Computed values

Formula & System & Theory & Remark & Thermodynamic transition level ε(+1/0) relative to the 4H-SiC valence band maximum [eV] \\
\hline
Si on C's site near the interface of SiO2 on 4H-SiC(1-100) & 0.2 Å into the amorphous SiO2 from interface 1, at a site bonded to 1 O + 3 Si & HISS & one site in one model; the same calculation in HSE06 missed its lab check & 0.70 \\